Computed values

Sc₂In₃AlN₆ (Cmmm) was studied in HSE06 hybrid DFT, where its volume equals 11.5 Å³/atom.